First-principles data

[PBEsol] MoNi8 [I4/mmm], (100) surface, 14.9 Å film (remark: doubtful: the cells may be in different spin or electronic states, so their differences needn't come from the stated change): surface energy = 2.76 J/m²
[PBEsol] SrAgP (11-20) surface [P6_3/mmc], film thickness 6.5 Å: surface energy = 1.05 J/m²
[HSE06] MgNi5 (100) surface [Cmmm], film thickness 10.7 Å (remark: doubtful: it includes the strain energy of another functional's geometry): surface energy = 1.31 J/m²
[HSE06] NbWMo3 (110) surface [I4mm], film thickness 6.7 Å (remark: doubtful: it includes the strain energy of another functional's geometry): surface energy = 3.39 J/m²
[r2SCAN+SOC] Ca2CuF8 (100) surface [C2/m], film thickness 8.9 Å: surface energy = 0.56 J/m²
[PET-MAD-S 1.6 (machine-learned potential)] Nb2IrPd [P4/mmm], (110) surface, 6.0 Å film: surface energy = 2.46 J/m²
[HSE06] Ba2Cu2O3 (100) surface [C2/m], film thickness 19.4 Å: surface energy = 0.51 J/m²
[PET-OMat-S (machine-learned potential)] Cd2Mn3O8 (110) surface [C2/m], film thickness 15.1 Å (remark: not the ground state): surface energy = 1.00 J/m²
[r²SCAN] discandium trisulfide (10-10) surface [R-3c], film thickness 7.4 Å: surface energy = 0.58 J/m²
[r2SCAN+D4] Sr5N2Se2 [C2/m], (100) surface, 11.5 Å film: surface energy = 0.46 J/m²
[r2SCAN+SOC] MgZr3Pt2PdAl2 (110) surface [Amm2], film thickness 6.9 Å (remark: doubtful: it includes the strain energy of another functional's geometry): surface energy = 1.88 J/m²
[PBEsol+SOC] Cr2Ta2C3 (001) surface [C2/m], film thickness 9.7 Å: surface energy = 2.53 J/m²
[r²SCAN] EuIrSn2 (010) surface [Cmcm], film thickness 5.5 Å (remark: doubtful: it includes the strain energy of another functional's geometry): surface energy = 0.76 J/m²
[r²SCAN] Na3Sr2CaSb2Bi [Amm2], (010) surface, 7.0 Å film (remark: doubtful: it includes the strain energy of another functional's geometry): surface energy = 0.69 J/m²
[MACE-MPA-0 (machine-learned potential)] sodium iodate (100) surface [Pnma], film thickness 6.4 Å: surface energy = 0.35 J/m²
[PBEsol] SrRh2Zn2 (100) surface [I4/mmm], film thickness 6.4 Å: surface energy = 1.31 J/m²
[HSE06] Sc2In2S (11-20) surface [R-3m], film thickness 8.7 Å (remark: doubtful: it includes the strain energy of another functional's geometry): surface energy = 0.92 J/m²
[PBEsol] Sc4RuAg3 (110) surface [P4/mmm], film thickness 6.9 Å: surface energy = 1.43 J/m²
[MACE-MPA-0 (machine-learned potential)] Ru2Co (0001) surface [P-3m1], film thickness 18.9 Å: surface energy = 2.49 J/m²
[HISS] NbNi2Al (110) surface [P4/mmm], film thickness 5.9 Å (remark: doubtful: it includes the strain energy of another functional's geometry): surface energy = 2.23 J/m²
[HISS] La3FeAu [C2/m], (010) surface, 7.7 Å film (remark: doubtful: it includes the strain energy of another functional's geometry): surface energy = 0.99 J/m²
[r²SCAN] Ti2FeIn (110) surface [P4/mmm], film thickness 8.2 Å: surface energy = 1.60 J/m²
[MACE-MPA-0 (machine-learned potential)] BaMgO2 (010) surface [Pnma], film thickness 8.7 Å: surface energy = 1.03 J/m²
[PET-OMat-S (machine-learned potential)] LaNi2GeSb (110) surface [P4/nmm], film thickness 4.3 Å: surface energy = 0.94 J/m²
[r2SCAN+rVV10] YBiV2O8 (100) surface [I-4m2], film thickness 7.2 Å: surface energy = 0.62 J/m²
[PET-MAD-S 1.6 (machine-learned potential)] ThPt2B2C (100) surface [I4/mmm], film thickness 3.8 Å: surface energy = 1.95 J/m²
[HSE06] Hf4ZrC2N3 (100) surface [C2/m], film thickness 4.7 Å (remark: doubtful: it includes the strain energy of another functional's geometry): surface energy = 3.11 J/m²
[r²SCAN] Ti6CuTe2 (10-10) surface [P-62m], film thickness 12.2 Å: surface energy = 1.42 J/m²
[LDA] W2RuPt (100) surface [I4/mmm], film thickness 7.8 Å (remark: doubtful: it includes the strain energy of another functional's geometry): surface energy = 3.84 J/m²
[PBEsol] MgZn4Se4Te [Cm], (010) surface, 8.2 Å film: surface energy = 0.39 J/m²
[SG4] Pt2Sn3 [R-3c], (10-11) surface, 11.1 Å film (remark: doubtful: it includes the strain energy of another functional's geometry): surface energy = 1.12 J/m²
[r2SCAN+SOC] SrMgAu2Ge2 (11-20) surface [P-3m1], film thickness 4.4 Å: surface energy = 0.85 J/m²